V₂TaNbC₄ (Pmm2, No. 25) by DFT-PBEsol → density of states within about 0.2 eV of the Fermi level 0.460 states/eV per atom, shear modulus (Hill average) 217.8 GPa, Young's modulus (Hill average) 532.9 GPa, Poisson's ratio (Hill average) 0.224, longitudinal speed of sound in a polycrystal 8.313 km/s, transverse speed of sound in a polycrystal 4.961 km/s
ZrNbSb (I4/mmm, No. 139) by DFT-PBEsol → energy of formation -0.58 eV per atom
V₄InSiC₂ (P6̄m2, No. 187) by HSE03 → calculated band gap 0.00 eV
Mg₂GeSiP₄ (I4̄, No. 82) by MACE-MPA-0 (machine-learned potential) → elastic constant C44 42.40 GPa, Poisson's ratio (Hill average) 0.336, longitudinal speed of sound in a polycrystal 6.668 km/s, transverse speed of sound in a polycrystal 3.313 km/s, elastic Debye temperature 396.8 K
BaCa2S3 (P-3m1) by DFT (LDA) → energy of formation -2.26 eV per atom
CsKHgSe2 (I-4m2) by PET-OMat-S+D3(BJ) (machine-learned potential) (remark: without LO-TO splitting) → top optical phonon 223 cm⁻¹
2H-VSe₂ by SCAN (remark: doubtful: it includes the strain energy of another functional's geometry) → energy of formation -0.80 eV per atom
TiZnB (P3̄m1, No. 164) by DFT-PBEsol → resistivity times mean free path, ρλ (in the basal plane) 14.01 10⁻¹⁶ Ω m², resistivity times mean free path, ρλ (along c) 40.25 10⁻¹⁶ Ω m², Poisson's ratio (Hill average) 0.290, longitudinal speed of sound in a polycrystal 6.294 km/s, transverse speed of sound in a polycrystal 3.425 km/s, elastic Debye temperature 494.2 K
Hg₂Cd₃S₄Se (R3m, No. 160), (0001) biaxial strain, ε = +2% by DFT (LDA) → volume 25.7 Å³ per atom
AgCuAsO₄ (I4̄, No. 82), under +4.5% shear between [100] and [001] by DFT-r2SCAN (remark: doubtful: two programs disagree under PBEsol) → shortest distance from O to its first shell of neighbours 1.698 Å
SrCu₂O₂ (I4₁/amd, No. 141), uniaxial strain ∥ [001]: +1% by DFT-r2SCAN → static permittivity 13.1
InAlPAs (P3m1, No. 156) by DFT-r2SCAN → lattice constant a 4.084 Å, lattice constant c 6.713 Å, density 4.241 g/cm³, mean distance to the nearest neighbour 2.437 Å